Computed values

[DFT-HSE06] ordered Cd0.4Zn0.6S0.6Se0.4 (R3m) (remark: without LO-TO splitting): maximum zone-center phonon frequency (no LO-TO splitting) = 323 1/cm
[BEEF-vdW] V2ZrBaO8 (P-3m1) (remark: without LO-TO splitting): maximum zone-center phonon frequency (no LO-TO splitting) = 936 1/cm
[DFT-HSE06] PdZr (P4/nmm) (remark: without LO-TO splitting): maximum zone-center phonon frequency (no LO-TO splitting) = 212 1/cm
[r²SCAN+D3(BJ)-ATM] AuFrS (Cmcm) (remark: without LO-TO splitting): maximum zone-center phonon frequency (no LO-TO splitting) = 346 1/cm
[DFT-PBEsol] ZnNi6W (P4/mmm), +2% (001) biaxial strain (remark: without LO-TO splitting): maximum zone-center phonon frequency (no LO-TO splitting) = 281 1/cm
[MACE-MPA-0 (machine-learned potential)] ordered In0.5Al0.5P0.25Sb0.75 (R3m) (remark: without LO-TO splitting): maximum zone-center phonon frequency (no LO-TO splitting) = 387 1/cm
[DFT-PBEsol] Hg3BeTeS3 (R3m) (remark: without LO-TO splitting): maximum zone-center phonon frequency (no LO-TO splitting) = 505 1/cm
[DFT-r2SCAN] BaFI (P-6m2) (remark: without LO-TO splitting): maximum zone-center phonon frequency (no LO-TO splitting) = 232 1/cm
[DFT-HSE06] Sc3Ga2Al2N7 (R-3m), on the lattice of Sc3In2Al2N7 (remark: without LO-TO splitting): maximum zone-center phonon frequency (no LO-TO splitting) = 704 1/cm
[DFT-PBEsol] Pb2ZrTiO6 (Cm), -4.5% biaxial strain in the (010) plane, other dimensions held (remark: without LO-TO splitting): maximum zone-center phonon frequency (no LO-TO splitting) = 850 1/cm
[r²SCAN+D3(BJ)] VCu2S4 (P-42m), +2.4% (001) biaxial strain (remark: without LO-TO splitting): maximum zone-center phonon frequency (no LO-TO splitting) = 462 1/cm
[DFT-r2SCAN] ZnCo3Ca2 (R-3m) (remark: without LO-TO splitting): maximum zone-center phonon frequency (no LO-TO splitting) = 233 1/cm